First-principles data

Within transition-state theory on PBEsol with r2SCAN+rVV10's prefactor, a single Y atom adsorbed on Cu(111) (remark: the same calculation in r2SCAN+rVV10 missed its lab check on barriers; only a scale, as the barrier is under 3 kT) is found to have a hopping rate per path in the easiest direction at 25 °C of 6.5e+11 s⁻¹, a hopping rate per path in the easiest direction at 100 °C of 7.6e+11 s⁻¹, a hopping rate per path in the easiest direction at 250 °C of 9e+11 s⁻¹ and a hopping rate per path in the easiest direction at 400 °C of 1e+12 s⁻¹.